Computed values

At the r²SCAN level, GaCrNbC in P3̄m1, no. 164 shows a Néel point of 675 K, a T_ord (mean field) of 1010 K, a Curie-Weiss temperature θCW of -117 K, a magnon band width of 363 meV and a maximum spin-wave velocity of 49 km s⁻¹. According to r²SCAN, RuUSi in Pnma, no. 62 has a largest sphere-integrated spin magnetic moment of 2.03 μB and an E(best non-AM order) − E(best AM order) of -8.0 meV per magnetic atom. According to r²SCAN, Pt₂Pd₈Mg in C2/m, no. 12 has a platinum electric field gradient (Vzz) of -3.89 ×10²¹ V/m² and a (Vxx − Vyy)/Vzz at the Pt site of 0.00. According to HSE06 with spin–orbit coupling, holes in the valence band of Ba(OH)Br·2H₂O in P4/nmm, no. 129 has a Seebeck coefficient at 600 K and a carrier concentration of 1e+18 cm⁻³ of 752 uV/K, a Seebeck coefficient at 600 K and a carrier concentration of 1e+19 cm⁻³ of 554 uV/K, a Seebeck coefficient at 600 K and a carrier concentration of 1e+20 cm⁻³ of 357 uV/K and a Seebeck coefficient at 600 K and a carrier concentration of 1e+21 cm⁻³ of 170 uV/K. According to r²SCAN with HSE06 band edges, an Al substitutional on Ge (Al_Ge) in barium tetragermanate in P321, no. 150 (1a (0, 0, 0), allowed μi giving the lowest defect ΔHf) (remark: The perfect crystal gains by a distortion that a defect or a carrier set off in another calculation, so it is probably unstable at 0 K, and these numbers are for the undistorted form) has a formation energy with the Fermi level at midgap of 0.66 eV. At the HSE level, Li3TmBi2Se6 in C2/m (remark: 4f levels left out) shows a calculated SOC-corrected band gap of 1.55 eV and a calculated Eg^dir (with SOC) of 1.94 eV. At the r²SCAN with spin–orbit coupling level, SnVSb in Fmmm, no. 69 shows a V orbital moment for magnetization along the c axis of -0.009 μB. At the r²SCAN level, MoAg₆F₁₂ in R3̄, no. 148 shows a silver electric field gradient (Vzz) of -5.55 ×10²¹ V/m², a (Vxx − Vyy)/Vzz at the Ag site of 0.88, a molybdenum electric field gradient (Vzz) of -9.69 ×10²¹ V/m², a (Vxx − Vyy)/Vzz at the Mo site of 0.00, an absolute value of the nuclear quadrupole coupling constant of molybdenum of 5.15 MHz and a highest ν_NQR(Mo) of 1.55 MHz.